[B2GP-PLYP-D3(BJ)//ωB97X-D3(BJ)] gas-phase dissociative ionization e⁻ + VO(OEt)3 → VO(OEt)2⁺ + OEt + 2 e⁻ (remark: not checked against measurements; a structure keeps a stray imaginary mode): reaction threshold energy from thermochemistry at 0 K = 11.38 eV
[r2SCAN-D4//ωB97X-D3(BJ)] gas-phase dissociative electron attachment e⁻ + NbCl4(NHtBu) → NbCl4⁻ + NHtBu (remark: not checked against measurements): reaction threshold energy from thermochemistry at 0 K = 0.22 eV
[CCSD(T)//ωB97X-D3(BJ)] gas-phase dissociative electron attachment e⁻ + Hf(NH2)3(NMe2) → Hf(NH2)3 + NMe2⁻ (remark: not checked against measurements): reaction threshold energy from thermochemistry at 0 K = 3.58 eV
[PBE0-D3(BJ)//ωB97X-D3(BJ)] gas-phase ion-pair formation e⁻ + Mg(OH)(hfac) → Mg(OH)⁺ + hfac⁻ + e⁻, hfac: hexafluoroacetylacetonato (remark: not checked against measurements): reaction threshold energy from thermochemistry at 0 K = 8.79 eV
[CCSD(T)//ωB97X-D3(BJ)] gas-phase dissociative ionization e⁻ + AlMe2(CH2tBu) → AlMe(CH2tBu)⁺ + CH3 + 2 e⁻ (remark: not checked against measurements): reaction threshold energy from thermochemistry at 0 K = 9.31 eV
[ωB97M-V//ωB97X-D3(BJ)] gas-phase dissociative electron attachment e⁻ + Hf(allyl)(NMe2)3 → Hf(allyl)(NMe2)2⁻ + NMe2 (remark: not checked against measurements): reaction threshold energy from thermochemistry at 0 K = 3.13 eV
[r2SCAN-D4//ωB97X-D3(BJ)] gas-phase dissociative ionization e⁻ + SbH2(OSiMe3) → SbH2 + OSiMe3⁺ (rearranged) + 2 e⁻ (remark: not checked against measurements): reaction threshold energy from thermochemistry at 0 K = 9.34 eV
[r2SCAN-D4//ωB97X-D3(BJ)] the gas-phase dissociative ionization e⁻ + As(OH)(OiPr)2 → As(OiPr)2⁺ + OH + 2 e⁻ (remark: not checked against measurements): reaction threshold energy from thermochemistry at 0 K = 10.31 eV
[PBE0-D3(BJ)//ωB97X-D3(BJ)] the gas-phase dissociative electron attachment e⁻ + S(NEt2)2 → S(NEt2)⁻ + NEt2 (remark: not checked against measurements): reaction threshold energy from thermochemistry at 0 K = 0.75 eV
[PBE0-D3(BJ)//ωB97X-D3(BJ)] gas-phase dissociative ionization e⁻ + W(CO)4(thf) → W(CO)3(thf)⁺ + CO + 2 e⁻, thf: tetrahydrofuran (remark: not checked against measurements): reaction threshold energy from thermochemistry at 0 K = 8.87 eV
[PBE0-D3(BJ)//ωB97X-D3(BJ)] the gas-phase dissociative ionization e⁻ + Ti(C5Me5)H3 → Ti(C5Me5)H2⁺ + H + 2 e⁻ (remark: not checked against measurements): reaction threshold energy from thermochemistry at 0 K = 8.73 eV
[ωB97M-V//ωB97X-D3(BJ)] gas-phase dissociative ionization e⁻ + TiCl3(dmp) → TiCl3 + dmp⁺ (rearranged) + 2 e⁻, dmp: 3-dimethylaminopropyl (remark: not checked against measurements): reaction threshold energy from thermochemistry at 0 K = 7.58 eV
[B2GP-PLYP-D3(BJ)//ωB97X-D3(BJ)] gas-phase dissociative ionization e⁻ + NbF5(NMe3) → NbF4(NMe3) + F⁺ + 2 e⁻ (remark: not checked against measurements): reaction threshold energy from thermochemistry at 0 K = 22.76 eV
[CCSD(T)//ωB97X-D3(BJ)] the gas-phase dissociative electron attachment e⁻ + MoCpCl2 → MoCpCl⁻ + Cl (remark: not checked against measurements): reaction threshold energy from thermochemistry at 0 K = 2.81 eV
[CCSD(T)//ωB97X-D3(BJ)] the gas-phase ion-pair formation e⁻ + Zn(SiCl3)Cl → ZnCl⁻ + SiCl3⁺ + e⁻ (remark: not checked against measurements): reaction threshold energy from thermochemistry at 0 K = 8.85 eV
[PBE0-D3(BJ)//ωB97X-D3(BJ)] gas-phase ion-pair formation e⁻ + Pt(CO)2(py) → Pt(CO)(py)⁻ + CO⁺ + e⁻, py: pyridine (remark: not checked against measurements): reaction threshold energy from thermochemistry at 0 K = 13.89 eV
[r2SCAN-D4//ωB97X-D3(BJ)] gas-phase dissociative ionization e⁻ + SbH(tBu)2 → Sb(tBu)2⁺ + H + 2 e⁻ (remark: not checked against measurements): reaction threshold energy from thermochemistry at 0 K = 9.76 eV
[CCSD(T)//ωB97X-D3(BJ)] gas-phase dissociative electron attachment e⁻ + AlMe2(OCH2CF3) → AlMe(OCH2CF3)⁻ + CH3 (remark: not checked against measurements): reaction threshold energy from thermochemistry at 0 K = 2.03 eV
[CCSD(T)//ωB97X-D3(BJ)] gas-phase dissociative electron attachment e⁻ + MoCl3(NCMe) → MoCl3⁻ + MeCN, NCMe: acetonitrile (remark: not checked against measurements): reaction threshold energy from thermochemistry at 0 K = -1.73 eV
[r2SCAN-D4//ωB97X-D3(BJ)] gas-phase ion-pair formation e⁻ + Ti(OMe)4(SMe2) → Ti(OMe)3(SMe2)⁺ + OCH3⁻ + e⁻ (remark: not checked against measurements): reaction threshold energy from thermochemistry at 0 K = 7.31 eV
[CCSD(T)//ωB97X-D3(BJ)] gas-phase ion-pair formation e⁻ + Te(NEt2)(OH) → Te(NEt2)⁺ + OH⁻ + e⁻ (remark: not checked against measurements; a ground state's spin is unsure): reaction threshold energy from thermochemistry at 0 K = 8.20 eV
[r2SCAN-D4//ωB97X-D3(BJ)] gas-phase dissociative electron attachment e⁻ + SeCl(NEt2) → Se(NEt2) + Cl⁻ (remark: not checked against measurements): reaction threshold energy from thermochemistry at 0 K = -1.01 eV
[PBE0-D3(BJ)//ωB97X-D3(BJ)] the gas-phase dissociative ionization e⁻ + Zr(GeH3)(NMe2)3 → Zr(GeH3)(NMe2)2 + NMe2⁺ (rearranged) + 2 e⁻ (remark: not checked against measurements): reaction threshold energy from thermochemistry at 0 K = 9.77 eV
[PBE0-D3(BJ)//ωB97X-D3(BJ)] gas-phase ion-pair formation e⁻ + CrO2(OEt)2 → CrO(OEt)2⁺ + O⁻ + e⁻ (remark: not checked against measurements; the double hybrid and the other functionals disagree): reaction threshold energy from thermochemistry at 0 K = 10.99 eV